First-principles data

DD-PBE0 on HSE06 geometries predicts that C on N's site next to Ti on Al's site in wurtzite AlN in P63mc (charge +1, spin 1/2, about C3v symmetry, nucleus: Ti with 3 N at 1.92 Å and 1 C at 1.97 Å, part of the defect, 1.97 Å from the atom with the most spin) (remark: transition-metal guests' couplings missed their lab check; much of the isotropic part may be the PAW potential's error; the orbital term is left out, and may be large) has a ⁴⁷Ti isotropic hyperfine coupling constant of -96.0 MHz. RPBE//r2SCAN+rVV10 predicts that the reaction O-H* + O-GaMe2* → (O)2GaMe* + CH4 (later ligand exchange; following O-H* + GaMe3 → O-GaMe2* + CH4; the grafted Ga is bonded to one O and one OH of the surface) on OH/H-terminated Si(100)-(2×1) (one of each per dimer, all OH on the same side of the dimer row) (cell area 1.18 nm²) (remark: not checked against measurements) has an E(separated products) − E(initial state) of -0.51 eV, a reaction energy excluding product desorption of -0.41 eV and a desorption energy of the gas-phase product of -0.10 eV. r2SCAN on HSE06 geometries gives Ag on In's site in bixbyite In2O3 in Ia-3 (charge +1, spin 1/2, on the In site with 6 O at a mean 2.18 Å, about Ci symmetry, nucleus: In with 6 O at 2.13 to 2.22 Å, 3.87 Å from the atom with the most spin, mean of 2 alike) (remark: the isotropic part lacks core polarization) an isotropic hyperfine coupling constant a_iso for ¹¹⁵In of -51.8 MHz and an axial hyperfine parameter b for indium-115 (with A∥ = a + 2b) of 2.22 MHz. RPBE//r2SCAN+rVV10 predicts that the reaction O-Zr(NMe2)3* + H2 → O-ZrH(NMe2)2* + HNMe2 (co-reactant's ligand exchange; following O-H* + Zr(NMe2)4 → O-Zr(NMe2)3* + HNMe2; the grafted Zr is bonded to one O and one OH of the surface) on (101) face of α-cristobalite (SiO2) bearing 4.9 single silanols (≡Si–OH) per square nanometre (cell area 1.63 nm²) (remark: r2SCAN+rVV10 missed its lab check on barriers; the starting surface has a lower form) has a transition-state energy above the adsorbed reactants of 1.11 eV, an energy of the activated complex with the isolated reactants taken as zero of 1.15 eV, a backward activation energy from the adsorbed product complex of 0.94 eV and an overall ΔE‡ including the desorption step (greatest rise from any state to any that follows it) of 1.15 eV.